First-principles data

formula & space group & system & method & remark & isotropic ¹⁷O hyperfine coupling a [MHz] & axial ¹⁷O hyperfine coupling b (A∥ = a + 2b) [MHz] & quadrupole coupling eQVzz/h of ¹⁷O [MHz] & field-gradient asymmetry η & net spin on the atom (in its Voronoi cell) [electrons] & net s spin on the atom (in its PAW sphere) [electrons] \\
\hline
o-hafnium dioxide & Pca2$_{1}$ & Hf-site Al complexed with the O vacancy, charge 0, spin 1/2, on the O site with 4 Hf at a mean 2.18 Å, about C1 symmetry, nucleus: O with 3 Hf at 2.04 to 2.15 Å, 5.09 Å from the atom with the most spin & HSE & the electron may be partly the host's own & -9.85 & -1.73 & 2.10 & 0.28 & 0.012 & 0.001 \\